BaBe2P2 (I4/mmm) by GGA-PBEsol (remark: doubtful: the gap is so narrow that the bands may be crossed or inverted) -> calculated bandgap 0.03 eV
CsGeSe₃ (P1̄), lattice parameters set to CsSnSe₃ values by HSE -> calculated minimum direct band gap 1.998 eV
NbGa3 (I4/mmm), -0.8% uniaxial strain along [001] by r²SCAN (remark: doubtful) -> bulk resistivity at room temperature 24.8 μΩ-cm
SnCd₄Te₅ (Imm2) by LDA -> calculated bandgap 0.95 eV
Fe6ZnGe (P4/mmm), +0.8% biaxial strain in the (001) plane by LDA -> net spin moment 1.69 μB per atom
WN₂ (P6̄m2), (101̄0) in-plane biaxial strain of -2.4% by N12-SX -> calculated bandgap 1.63 eV
RhMnCaAsP (Imm2) by GGA-PBEsol (remark: doubtful: it relaxed to a cell whose proportions differ from the given one's by over 8%) -> density of states within about 0.4 eV of the Fermi energy 0.552 states/eV per atom, frequency of the highest optical mode at Γ in the computed cell 425.1 cm⁻¹, ΔH_mix relative to CaMnRhP₂ (I4̄m2) and CaMnRhAs₂ (I4̄m2) -2.269 meV/atom
infinite-layer SrCuO2 (P4/mmm), +0.8% biaxial strain in the (001) plane by optPBE-vdW -> atomic volume 13.9 Å3/atom
Bi₆Sn₄AuAg (P1) by r²SCAN -> atomic volume 37.3 Å3/atom
InMgCaNaBr₆ (R3) by r²SCAN -> ε_s 11.3
rhombohedral Al₄C₃ (R3̄m), (112̄0) in-plane biaxial strain of +1.5% by GGA-PBEsol -> strain energy per atom 5.448 meV/atom, average in-plane stress (σ_xx + σ_yy)/2 (tensile > 0) 5.146 GPa
Ag₃CuMg₄Sb₄ (P4̄3m) by GGA-PBEsol -> density of states within about 0.4 eV of the Fermi energy 0.143 states/eV per atom, polycrystalline shear modulus in the Voigt-Reuss-Hill approximation 25.21 GPa, Young's modulus E in the Hill approximation 67.41 GPa, frequency of the highest optical mode at Γ in the computed cell 209.9 cm⁻¹, ΔH_mix relative to MgAgSb (F4̄3m) and MgCuSb (F4̄3m) 2.471 meV/atom, Poisson's ratio (Hill) 0.337
Hf₄C₂SiSn (P6̄m2) by PET-OMAD-S (machine-learned potential) -> formation enthalpy -0.86 eV per atom
rock-salt BaO (Fm-3m), +1.2% biaxial strain in the (001) plane by GGA-PBEsol -> strain energy per atom 2.616 meV/atom, average in-plane stress (σ_xx + σ_yy)/2 (tensile > 0) 1.638 GPa
cubic perovskite YAlO3 (Pm-3m) by SevenNet-l3i5 (machine-learned potential) -> polycrystalline shear modulus in the Voigt-Reuss-Hill approximation 122.9 GPa, Young's modulus E in the Hill approximation 305.8 GPa, C11 336.1 GPa, C12 131.0 GPa, C44 138.6 GPa, Poisson's ratio (Hill) 0.244
HfMgN₂ (I4₁/amd), +2.4% strain applied along the [100] axis by r²SCAN -> strain energy per atom 6.901 meV/atom, σ_uniaxial (tensile > 0) 8.198 GPa
Al2CO (P-4m2) by GGA-PBEsol -> atomic volume 11.1 Å3/atom
InMnAgTe₃ (P1), (100) in-plane biaxial strain of -1.5% by GGA-PBEsol -> net spin moment 0.00 μB per atom
PtPdSr₂H₈ (C2/m) by GGA-PBEsol -> atomic volume 11.8 Å3/atom
Cd₃Mg₃SeTe₅ (P3m1) by GGA-PBEsol -> formation enthalpy -0.64 eV per atom
MgSrBaB₂S₆ (Cm) by GGA-PBEsol -> frequency of the highest optical mode at Γ in the computed cell 860.3 cm⁻¹
MgCu2HfTe4 (I-42m) by PET-OMat-S (machine-learned potential) -> formation enthalpy -0.42 eV per atom
Ag₂Ba₂AsP (P6̄m2) by v2-sregTM -> calculated minimum direct band gap 0.375 eV
Zn₂Cd₃Se₂Te₃ (R3m), (0001) in-plane biaxial strain of -1.5% by r²SCAN -> atomic volume 29.4 Å3/atom